Computed values

cubic Y2O3, Ca_{Y}-F_{O} pair, charge +1, spin 1/2, on the Y site with 6 O at a mean 2.28 Å, about C1 symmetry, nucleus: O with 4 Y at 2.26 to 2.34 Å, 2.86 Å from the atom with the most spin
functional: r²SCAN on HSE06 geometries
¹⁷O NQCC: -1.62 MHz
integrated spin magnetization in the atom's Voronoi volume: 0.077 electrons

hafnium zirconium oxide HfZrO4 [Pc], La_{Zr}-W_{Hf} pair, polar orthorhombic phase, Hf and Zr in alternate (001) planes, charge -1, spin 1, about C1 symmetry, nucleus: O with 1 W at 2.10 Å, 2 Zr at 2.15 to 2.32 Å and 1 Hf at 2.21 Å, 2.1 Å from the atom with the most spin
functional: r²SCAN on HSE06 geometries
¹⁷O NQCC: -1.55 MHz
integrated spin magnetization in the atom's Voronoi volume: 0.059 electrons

monoclinic HfO2 [P2_1/c], point defect Os_{Hf}, charge -1, spin 1/2, about C1 symmetry, nucleus: O with 3 Hf at 2.07 to 2.12 Å, 2.69 Å from the atom with the most spin
functional: r²SCAN on HSE06 geometries
¹⁷O NQCC: 1.31 MHz
integrated spin magnetization in the atom's Voronoi volume: 0.054 electrons

alpha-Al2O3 [R-3c], Hf on Al's site next to a vacancy of Al, charge 0, spin 1, about C1 symmetry, nucleus: O with 4 Al at 1.85 to 2.08 Å, 2.29 Å from the atom with the most spin
functional: r²SCAN on HSE06 geometries
¹⁷O NQCC: 3.36 MHz
integrated spin magnetization in the atom's Voronoi volume: 0.146 electrons

monoclinic ZrO2 [P2_1/c], point defect Mn_{Zr}, charge +2, spin 1/2, about C1 symmetry, nucleus: O with 1 Mn at 1.87 Å and 2 Zr at 2.10 Å, 1.87 Å from the atom with the most spin
functional: r²SCAN on HSE06 geometries
remark: the ground state is unsure; may be spin-contaminated
¹⁷O NQCC: -4.02 MHz
integrated spin magnetization in the atom's Voronoi volume: -0.003 electrons